{"compound": "(benzene)(1,3-cyclohexadiene)ruthenium adsorbed on bare Ru(0001)", "system": "0.99 intact molecules per nm²", "method": "rev-vdW-DF2", "remark": "the same calculation in r2SCAN+rVV10 missed its lab check; partly dissociated, with a bond stretched by over 18%; at best metastable, as a reacted form is lower in r2SCAN+rVV10", "energy of adsorption, negative when adsorption is favorable [eV]": -2.27}
{"compound": "H2 adsorbed on amorphous HfO2 with 6.7 OH per nm²", "system": "coverage 0.84 per nm², intact", "method": "HSE06-D3//r²SCAN+rVV10", "remark": "not checked against measurements; one small patch, and a learned potential made the glass", "energy of adsorption, negative when adsorption is favorable [eV]": -0.15}
{"compound": "(benzene)(1,3-cyclohexadiene)ruthenium adsorbed on amorphous SiO2 with 4.1 Si-CH3 per nm²", "system": "0.69 intact molecules per nm²", "method": "r²SCAN+rVV10", "remark": "not checked against measurements; one small patch, and a learned potential made the glass", "energy of adsorption, negative when adsorption is favorable [eV]": -0.60}
{"compound": "CrO2Cl2 adsorbed on hydroxylated α-Al2O3(0001), with 15.3 bridging OH per nm²", "system": "coverage 0.73 per nm², intact", "method": "r²SCAN+rVV10", "remark": "not checked against measurements; the gap nearly closes, so it's sensitive to the cell and method", "energy of adsorption, negative when adsorption is favorable [eV]": -0.54}
{"compound": "W(NtBu)2(NMe2)2 adsorbed on Si(100)-(2×1), with one Cl on each dimer atom", "system": "0.42 intact molecules per nm²", "method": "rev-vdW-DF2//r²SCAN+rVV10", "remark": "not checked against measurements; the gap nearly closes, so it's sensitive to the cell and method", "energy of adsorption, negative when adsorption is favorable [eV]": -0.53}